Computed values

isolated As adatom on the bare InAs(110) surface by HSE06//r2SCAN+rVV10 (remark: the same calculation in r2SCAN+rVV10 missed its lab check on barriers) → second-lowest directional hopping barrier for surface diffusion 1.051 eV
adsorbed Al monomer on Si(100)-(2×1) with one H at each end of every surface dimer by r2SCAN+rVV10 (remark: this method missed its lab check on barriers) → second-lowest directional hopping barrier for surface diffusion 0.333 eV
isolated Ni adatom on the bare GaN(10-10) surface by PBEsol (remark: the same calculation in r2SCAN+rVV10 missed its lab check on barriers; functionals disagree on its spin) → second-lowest directional hopping barrier for surface diffusion 1.440 eV
a single Ag adatom on bare AlN(10-10) by r2SCAN+rVV10 (remark: this method missed its lab check on barriers; a lower route may have been missed) → second-lowest directional hopping barrier for surface diffusion 0.640 eV